Computed values

* TiIrO4 in Pmn21, neutral Ti-on-Ir antisite, 48-atom cell: HISS D(E) averaged from about 0.4 eV below to about 0.4 eV above EF 0.141 states/eV per atom
* Te2Se in R3m, neutral Te vacancy (6-fold site), 48-atom cell, Te-rich: HSE06+D3(BJ) (remark: doubtful: it includes the strain energy of another functional's geometry) formation energy 0.91 eV
* BaIrP in Cmce, (001) surface, d_slab = 7.7 Å: GGA-PBEsol ionization potential 3.98 eV
* Fr2NaAgS2 in C2/m: r²SCAN volume 35.9 Å^3/atom
* Co2Fe3Ni3 in P4mm: GGA-PBEsol D(E) averaged from about 0.4 eV below to about 0.4 eV above EF 1.148 states/eV per atom, spin polarization around the Fermi energy -32.13 %, largest local spin magnetic moment μ_spin 2.614 μ_B
* YFeF6 in C2/m, (100) surface, d_slab = 10.5 Å: HSE largest local spin magnetic moment μ_spin 4.353 μ_B
* Sc2GaAlN4 in Pm, neutral Sc vacancy (site 1 of 2), 32-atom cell, from the pure elements: r²SCAN formation energy 9.47 eV
* Sc3SiSe in P2_1/m: PET-MAD-S 1.6 (machine-learned potential) (remark: without LO-TO splitting) highest Γ-point phonon frequency 308 cm^-1
* Sc2Ge in P4/nmm, (100) surface, d_slab = 10.1 Å: MACE-MPA-0 (machine-learned potential) surface energy 1.17 J/m2
* Nb3WV2C6 in Pm, zirconium incorporated on the niobium sublattice (site 3 of 3), substitution level 1/6: GGA-PBEsol D(E) averaged from about 0.4 eV below to about 0.4 eV above EF 0.425 states/eV per atom
* LaVO4 in I4_1/a, (001) surface, d_slab = 8.9 Å: WC (remark: doubtful: it includes the strain energy of another functional's geometry) surface energy 0.74 J/m2
* ScRh2Ni in P4/mmm: HSE12 D(E) averaged from about 0.4 eV below to about 0.4 eV above EF 0.617 states/eV per atom
* HgHI in P1, isolated sheet, 1 layer thick: HSE06+D3 calculated minimum direct band gap 2.548 eV
* ZrRh5Si in P4/mmm, Fe substituting for Rh (11-fold site), 1 in 20: r2SCAN+rVV10 D(E) averaged from about 0.4 eV below to about 0.4 eV above EF 0.756 states/eV per atom, spin polarization around the Fermi energy -0.53 %, total spin moment ms of the cell 3.421 μ_B, largest local spin magnetic moment μ_spin 3.192 μ_B
* RbAgHgSe2 in C2/m: r²SCAN formation energy -0.61 eV per atom
* CaPb2Te3, (010) surface slab, ~10 Å thick, outermost Ca replaced by Sr: HSE calculated VBM–CBM gap 1.51 eV
* YbPd3Pt2 in Cmmm: GGA-PBEsol volume 17.3 Å^3/atom
* Li4SrBi2 in R-3m, (11-20) surface, d_slab = 11.9 Å: r2SCAN+rVV10 E_vac − E_CBM 3.06 eV
* FeAl6 in Cmcm, tin incorporated on the iron sublattice, with 25% tin: r2SCAN+rVV10 D(E) averaged from about 0.4 eV below to about 0.4 eV above EF 0.403 states/eV per atom
* keatite (SiO2) in P4_32_12, neutral vacancy on the oxygen sublattice (site 3 of 3), supercell size: 36 atoms, chemical potential limit: O-rich: DFT-LDA (remark: doubtful: it includes the strain energy of another functional's geometry) formation energy 5.57 eV
* In2SnSe3 in P21/m: GGA-PBEsol Voigt–Reuss–Hill shear modulus 11.98 GPa, modulus of elasticity (Hill average) 30.72 GPa, Hill-averaged Poisson ratio 0.282
* CdI2-type CoBr2, isolated sheet, 1 layer thick: rVV10 energy of cleavage 0.30 J/m2
* BaAl2S4, (100) film, about 8 Å thick (on the ordered crystal's own axes), with Te for the outermost S: optB88-vdW E_vac − E_CBM 3.33 eV
* CoNi3 in Imm2, (100) surface, 6.1 Å film: r²SCAN work function 4.36 eV